Simulation summary

Compound, Symmetry, System, Method, Remark, Result
C, Fd-3m, "Na_{C} defect, spin magnetic moments of 1 and 0 μB in charge states -2 and -3, respectively", HSE06 hybrid DFT, an unsure charge correction, ΔQ in the one-dimensional configuration coordinate diagram (-2/-3) 0.71 amu^½ Å; largest single-atom relaxation between charge states -2 and -3 0.12 Å
hydroxylated m-HfO2(-111) with terminal and bridging OH coverages of 2.3 and 2.3 nm⁻², -, "C atom (in C5H9O2; bonded to 3 H and C; one of 3 alike) of reacted tBuCOOH (split into C5H9O2 (on Hf) and H (on O)), θ = 0.76 nm⁻²", HSE06 ΔSCF on r²SCAN+rVV10 geometries, not checked against measurements; other products may be lower, "core-level C 1s binding-energy shift (relative to C bonded to 3 H and C in gaseous tBuCOOH, a mean over 3 such atoms) -0.57 eV"
"(2×1)-O on Mo(110), 0.5 ML, threefold hollow adsorption", -, "band of the N-N stretch of NH2 bonded to Mo and N (mixed with the wag of NH2 bonded to Mo and N; one mode per cell) at the reacting site after the step N2H4 → NHNH2* + H* (N2H4 dissociates at a bond to H), simulation cell of 1.1 nm²", rev-vdW-DF2, the product may have lower forms, mean bond distance of the stretching bonds 1.431 Å
ScF3(100) surface at its five-coordinated site, -, "reaction Sc(OH)3* → Sc vacancy + Sc(OH)3(g) at a top Sc atom (originally bonded to 5 F), cell area 1.62 nm²", r²SCAN+rVV10, not checked against measurements; includes a rearrangement of the surface; the vacancy's form may be peculiar to r2SCAN+rVV10, desorption energy of the etching product 5.76 eV
amorphous indium tungsten oxide (In:W = 14:1 in atomic ratio) with interstitial hydrogen, -, mean value over the sites, r2SCAN meta-GGA, "a learned potential made the glass; not checked against measurements; the RPA puts such levels lower in energy; single trapped electrons weren't searched, and may be lower in hybrids", E_CBM − ε(+1/-1) (hydride only for q = -1) -1.26 eV
gaseous IrMeF2, -, name: difluoro(methyl)iridium, binary-encounter-Bethe (BEB) theory on G0W0 levels//ωB97X-D3(BJ), not checked against measurements, total electron impact ionisation cross-section at 10 eV 0.0333 Å²; total electron impact ionisation cross-section at 12 eV 0.455 Å²; total electron impact ionisation cross-section at 15 eV 1.35 Å²; total electron impact ionisation cross-section at 20 eV 3.71 Å²; total electron impact ionisation cross-section at 30 eV 7.24 Å²; total electron impact ionisation cross-section at 50 eV 10.4 Å²
In on one Ti site 4.2 Å below the TiN(100) surface, -, -, BEEF-vdW on rescaled rev-vdW-DF2 geometries, the same calculation in rev-vdW-DF2 missed its lab check on pure metals, "substitutional impurity formation energy (μ_In set by gaseous InH3 minus 3/2 H2, μ_Ti by bulk solid Ti) 4.01 eV"
a bilayer of HfSSe (S-Hf-Se from the bottom) on GaSe in AbbA BcA stacking, -, "sites lettered from the bottom, anions in capitals, strained to a common lattice", DFT-LDA, not checked against measurements, perpendicular distance between facing atomic planes of neighbouring layers 2.972 Å; potential step ΔV (upper minus lower vacuum) -98.8 mV; in-plane rigid-layer mode frequency 14.2 cm^-1; rigid-layer compressional mode frequency 29.1 cm^-1
rutile TiO2, -, "Cr_{Ti} defect, spin magnetic moments of 2 and 3 μB in charge states 0 and -1, respectively", HSE06 hybrid DFT, "depends on the cell's size; the host also self-traps holes; such barriers missed their lab check, and real ones can be far lower", classical hole capture barrier at charge -1 from the configuration coordinate diagram 0.00 eV; Marcus barrier height for hole trapping at the defect with charge -1 0.00 eV
"AlN(10-10), with one OH on each top Al and one H on each top N", -, "reaction O-H* + ZnEt2 → O-ZnEt* + C2H6 (first ligand exchange), 0.93 nm² cell", RPBE//r²SCAN+rVV10, not checked against measurements, "adsorption energy prior to reaction (negative values indicate binding) 0.57 eV; reaction energy with reactants and products at infinite separation -0.82 eV; reaction energy ΔE_r before product desorption, referenced to the separated reactants -0.62 eV; desorption energy of the gas-phase product -0.20 eV"
the reaction CH3CH(CH3)NC(CH3)NC(CH3)CH3* → CH3CH(CH3)NC(CH3)N* + CH3CCH3* on Al/Cu-terminated θ-CuAl2(101), -, -, optB88-vdW//rev-vdW-DF2, not checked against measurements, Δ_rE for separately adsorbed species -0.12 eV
a-InGaZnO (In:Ga:Zn = 3:2:1), -, "In atom (bonded to 5 O; 2.64 Å from the defect) at an O vacancy (charge +2; the missing O was bonded to 4 In; nearest metals In at 2.4 Å, In at 2.4 Å, In at 2.6 Å, In at 2.7 Å and Ga at 3.3 Å)", r2SCAN meta-GGA, "such values missed their lab check, which had only other elements; a learned potential made the glass; includes a lasting rearrangement of the glass", quadrupole coupling constant C_Q of ¹¹⁵In 235 MHz; asymmetry parameter η of the electric field gradient tensor 0.86
NiSi2, Fm-3m, "Ag diffusion by exchange with a vacancy, Ag_Ni + V_Ni start, lowest-energy pair with Ag on the Si site, rich limits from the elemental phases or spontaneous vacancy formation, competing phases ignored", r2SCAN meta-GGA, this method missed its lab check; an upper bound; diffusion in real samples may be far faster, diffusion activation energy at the equilibrium vacancy concentration under Ni-rich conditions 4.40 eV; diffusion activation energy at the equilibrium vacancy concentration under Si-rich conditions 4.06 eV
zinc-blende GaAs, F-43m, "Fe_{i} defect, charge +2, spin 2, about C3v symmetry, nucleus: Ga with 4 As at 2.44 to 2.51 Å, 5.12 Å from the atom with the most spin", r²SCAN on HSE06 geometries, the isotropic part lacks core polarization; in a test radical the isotropic part was over 25% off the all-electron value, isotropic hyperfine parameter a(⁶⁹Ga) -16.4 MHz; dipolar hyperfine coupling T(⁶⁹Ga) (A∥ = A_iso + 2T) -0.35 MHz
polar o-ZrO2 with 6.25% of the cations replaced by Er and 1.56% of the O sites left vacant as compensation, -, "(001) film under -2% biaxial strain, one quasirandom Zr30Er2O63 supercell, lowest of the unconstrained polarization-reversal paths found, 32 f.u. reversed", r2SCAN meta-GGA, not checked against measurements, ferroelectric switching energy barrier 26.0 meV per formula unit
NbSi2, P6222, "solute La atoms, element-rich limits at μ_i = μ_i(pure element) or where a vacancy formation energy reaches zero, other compounds neglected", optB86b-vdW on r²SCAN geometries, the same calculation in r2SCAN missed its lab check, "Nb-rich equilibrium activation enthalpy of diffusion via V_Si, with its most stable site as the zero of energy 1.47 eV; activation energy for Si-vacancy-mediated diffusion at equilibrium under Si-rich conditions, referenced to the most stable site 4.07 eV"
the reaction Ni(CH2CHCH2)2* → Ni(CH2CHCH2)(CH2CHCH)* + H* on Al/Ni-terminated NiAl(110) precovered with 22.4 Ni per nm², -, 0.94 nm² cell, harmonic transition-state theory on rev-vdW-DF2, "this method missed its lab check on clean surfaces' barriers; the surface itself rearranges; the layer rearranges into a higher form than its reference, and a lower one may exist; an adsorbed state may be short-lived; may be too fast, as any rise to the separated fragments isn't counted", log10 k_fwd (s⁻¹) at 200 °C 3.3; log10 k_fwd (s⁻¹) at 300 °C 4.8; log10 k_fwd (s⁻¹) at 400 °C 5.9
bixbyite In2O3, -, "Mo_{In}–V_{In} pair, charge +1, spin 1/2, on the In site with 6 O at a mean 2.18 Å and the In site with 6 O at a mean 2.19 Å, about C1 symmetry, nucleus: In with 6 O at 2.07 to 2.30 Å, 2.3 Å from the atom with the most spin", HSE06 hybrid DFT, this charge is never the stable one; the isotropic part lacks core polarization, A_iso(¹¹⁵In) -147 MHz; ¹¹⁵In dipolar hyperfine coupling T (A∥ = A_iso + 2T) -1.83 MHz
β-Ga2O3, -, "Ca_{Ga}–V_{O} pair, mean bond lengths 1.91 Å to the 3 Ga neighbours of the O site and 2.00 Å to the 6 O neighbours of the Ga site, net magnetization 1 μB at charge 0 and 0 μB at charge -1, metastable configuration of charge -1", HISS, one charge is never the lowest (negative U), ΔQ in the one-dimensional configuration coordinate diagram (0/-1) 4.37 amu^½ Å; largest single-atom relaxation between charge states 0 and -1 0.35 Å
amorphous In-Ga-Zn oxide (In:Ga:Zn = 10:1:1), -, "In atom (neighbours O at 2.12, 2.13, 2.13 and 2.15 Å; H at 1.95 Å; nearest metal In at 3.33 Å; 1.95 Å from the defect) at an O vacancy holding one H (charge +1; as H on metal; the missing O was bonded to 4 In; nearest metals In at 2.1 Å, In at 2.1 Å, In at 2.5 Å, In at 2.9 Å and Zn at 3.7 Å)", r2SCAN meta-GGA, "not checked against measurements; a learned potential made the glass; without the cell's charged background, about 0.2 eV higher per unit of positive charge; with the core hole its sign may differ", "initial-state ΔBE(In 1s) vs. the In mean in the defect-free film 0.59 eV; In 1s binding energy shift without final-state effects, relative to the same atom in the absence of the defect 0.40 eV"
4-atom In cluster adsorbed on Si(111) whose top Si atoms each carry one CH3, -, energetically preferred flat adsorption geometry, r²SCAN+rVV10, -, "min. d(In–In), intracluster 2.93 Å; minimum distance to surface H atoms 3.04 Å; net Bader charge of the cluster 0.08 e; m_s of the cluster (Hirshfeld, net) 0.0 μB; binding energy of the cluster to the surface, relative to the free cluster in the same frozen geometry (positive if bound) 0.58 eV"
product complex of the gas-phase protolysis RuCp2 + HBr → RuCpBr + CpH, -, in the singlet electronic state, r²SCAN-D4//ωB97X-D3(BJ), not checked against measurements, "enthalpy minus the summed enthalpies of the isolated reactants, all at 298 K 14.0 kJ mol⁻¹"
non-crystalline Ga-Zn oxide of metal composition Ga:Zn = 2:1, -, "Zn atom (bonded to 4 O; 2.63 Å from the defect) at interstitial H (charge -1; as H on metal; nearest metals Ga at 1.6 Å, Ga at 2.5 Å, Zn at 2.6 Å, Ga at 2.9 Å and Ga at 3.1 Å)", r2SCAN meta-GGA, "not checked against measurements; a learned potential made the glass; usually not the lowest form at this charge; without the cell's charged background, about 0.2 eV higher per unit of positive charge; with the core hole its sign may differ", "initial-state ΔBE(Zn 1s) vs. the Zn mean in the defect-free film -0.12 eV; Zn 1s binding energy shift without final-state effects, relative to the same atom in the absence of the defect -0.04 eV"
P42/nmc tetragonal Hf0.5Zr0.5O2 containing 3.12% silicon and 3.12% cerium on the metal sites, -, "0 GPa, Hf15Zr15SiCeO64 quasirandom supercell, single configuration", r²SCAN+rVV10, "the tetragonal cell is distorted, and is tetragonal only on average", effective number of nearest neighbors of Si 4.0; mean Si bond length 1.666 Å; effective number of nearest neighbors of Hf 6.5; mean Hf bond length 2.128 Å; effective number of nearest neighbors of Zr 6.5; mean Zr bond length 2.143 Å
"(11-20) face of 4H-SiC, initially bare, after uptake of 18.6 F per square nanometre", -, "reaction F(g) → F(surface), cell area 1.07 nm²", HSE06//r²SCAN+rVV10, "r2SCAN+rVV10 missed its lab check on metals; a rebuilt layer, which a real surface needn't reach", average reaction energy from zero to this coverage -4.86 eV
α-cristobalite SiO2(101) with 4.9 single silanols per nm², -, "band of the rock of CH3 bonded to C (the highest in wavenumber of 5 such; 2 modes per cell) at the reacting site after the step O-SiMe3* + [AlMe2(OiPr)]2 → O-Al2Me3(OiPr)2* + SiMe4 (earlier: SiMe3(NMe2) binds at O-H and loses NMe2 as HNMe2), 1.6 nm² cell", r²SCAN+rVV10, such values missed their lab check in r2SCAN+rVV10; the product may have lower forms, harmonic freq. (intensity-weighted avg.) 1194 cm^-1; vibrational wavenumber in the harmonic approximation with hydrogen exchanged for deuterium 1016 cm^-1
amorphous In-Ga oxide (In:Ga = 1:1), -, "Ga atom (with a share of the trapped electrons; neighbours O at 1.90, 1.90, 1.93 and 1.95 Å; nearest metal In at 2.96 Å; 1.85 Å from the defect) at an O vacancy (charge 0; the missing O was bonded to 3 In and 1 Ga; nearest metals In at 1.7 Å, Ga at 1.8 Å, In at 2.2 Å, In at 2.6 Å and Ga at 3.0 Å)", r2SCAN meta-GGA, not checked against measurements; a learned potential made the glass; with the core hole its sign may differ, "initial-state ΔBE(Ga 1s) vs. the Ga mean in the defect-free film 0.07 eV; Ga 1s binding energy shift without final-state effects, relative to the same atom in the absence of the defect 0.30 eV"
Rh, Fm-3m, "brittle cleavage along a (111) sheet of Sn solutes occupying Rh lattice sites, Sn areal density 4.0 nm⁻², i.e. 1 per 4 in-plane primitive cells, uncharged cell, interlayer spacing 2.19 Å at the cut", r²SCAN+rVV10 on r²SCAN geometries, not checked against measurements, relaxed work of separation W_sep (both surfaces combined) 4.49 J/m2
the gas-phase ligand exchange ReF6 + AlCl3 → ReClF5 + AlCl2F, -, -, ωB97M-V//ωB97X-D3(BJ), not checked against measurements; strong spin-orbit coupling is left out, "transition-state enthalpy at 298 K relative to the separated reactants, doublet path, step 2 of 2 -16.4 kJ mol⁻¹"
hexagonal La2O3, -, "C_{O} defect, M_tot = 0 μ_B at q = +4, M_tot = 1 μ_B at q = +3, metastable state at q = +3", HSE06 hybrid DFT, "it has rearranged away from the named sites; one charge is never the lowest (negative U); an unsure charge correction; from an extrapolated curve; such barriers missed their lab check, and real ones can be far lower", "classical activation energy for electron capture at charge +4, from the CC diagram 0.10 eV"
"layered hexagonal phase of AlN containing indium at 16.7% and yttrium at 16.7% of the cation sites, constrained to stay flat", -, "0 GPa, Al32In8Y8N48 quasirandom supercell, single configuration", r²SCAN+rVV10, -, effective number of nearest neighbors of Al 4.1; mean Al bond length 1.963 Å; effective number of nearest neighbors of In 4.6; mean In bond length 2.175 Å; effective number of nearest neighbors of Y 4.7; mean Y bond length 2.236 Å
alpha-Al2O3, R-3c, "C_{Al}–Zn_{Al} pair, charge +1, spin 1/2, about C1 symmetry, nucleus: Al with 6 O at 1.83 to 1.99 Å, 1.83 Å from the atom with the most spin", DD-PBE0 on HSE06 geometries, the isotropic part lacks core polarization, isotropic component of the aluminum-27 hyperfine interaction -26.4 MHz; axial part b of the aluminum-27 hyperfine interaction (A∥ = A_iso + 2b) 1.40 MHz